{"formula": "CuNiO2", "sg": "R-3m", "case": "on the lattice of CuFeO2", "xc": "MS0", "remark": "doubtful: a control may not isolate what it is meant to, or may not be quite as described", "theoretical energy band gap [eV]": 0.0, "experimental value": "CuNiO2 (phase not stated): band gap 2.4 eV (sol-gel film, grain size 115 nm)"}
{"formula": "ScInSi2O7", "sg": "No. 74", "case": "-2% isotropic strain within the (001) plane", "xc": "HSE06+BSE", "electron–hole binding energy of the lowest direct excitonic state [eV]": 0.581, "BSE refractive index at 589 nm": 2.033}
{"formula": "CrAl12", "sg": "No. 204", "xc": "optB86b-vdW", "average DOS within approximately ±0.4 eV of the Fermi level [states/eV per atom]": 0.399}
{"formula": "Sr4Ti4O11", "sg": "No. 38", "xc": "hybrid DFT (HSE06)", "largest local magnetic moment (spin contribution) [μ_B]": 0.379}
{"formula": "PbSnZn2Te4", "sg": "No. 156", "xc": "DFT-PBEsol", "remark": "without LO-TO splitting", "maximum zone-center phonon frequency (no LO-TO splitting) [1/cm]": 190}
{"formula": "CaCd", "sg": "No. 62", "case": "same cell size and shape as CaZn", "xc": "DFT-PBEsol", "average DOS within approximately ±0.2 eV of the Fermi level [states/eV per atom]": 0.771}
{"formula": "BaV2HfO6", "sg": "No. 123", "xc": "DFT (r2SCAN)", "D_calc [g cm⁻³]": 7.453, "avg. NN distance r_NN [Å]": 2.057, "a [Å]": 3.893, "unit cell dimension c [Å]": 7.550, "mean distance between the hafnium site and the 12 closest atoms [Å]": 2.562}
{"formula": "B2 AgLi", "case": "same cell size and shape as AgZn", "xc": "DFT (r2SCAN)", "average DOS within approximately ±0.2 eV of the Fermi level [states/eV per atom]": 0.284, "Fermi velocity averaged over the Fermi surface [10⁵ m/s]": 10.61}
{"formula": "Pd8Ni3Pt", "sg": "No. 1", "case": "-1.6% strain applied along the [100] axis", "xc": "DFT-PBEsol", "a [Å]": 5.131, "b-axis length [Å]": 5.409, "unit cell dimension c [Å]": 6.932, "D_calc [g cm⁻³]": 12.34, "avg. NN distance r_NN [Å]": 2.591, "minimum first-shell distance around Pt [Å]": 2.563}
{"formula": "alpha-Sr2VO4", "case": "-0.5% isotropic strain within the (100) plane", "xc": "hybrid DFT (HSE06)", "net spin moment [μB/atom]": 0.1}
{"formula": "CsNa2AgO2", "sg": "No. 139", "xc": "MS0", "cell volume per atom [Å³/atom]": 19}
{"formula": "Ca2RhZnO6", "sg": "No. 12", "case": "at 5 GPa", "xc": "hybrid DFT (HSE06)", "largest local magnetic moment (spin contribution) [μ_B]": 1.591}